With DFT-r2SCAN, we obtain for Cd2Hg5Te7 (R3m) an average volume per atom of 35.5 Å³ per atom.

Calculations on ordered Si$_{0.5}$Ge$_{0.5}$ (P2$_1$/m, #11) (-1% biaxial strain parallel to (001)) with GFN1-xTB (tight binding) yield a strain energy per atom of 2.219 meV per atom and a mean in-plane stress σ$_∥$ (positive = tensile) of -1.543 GPa.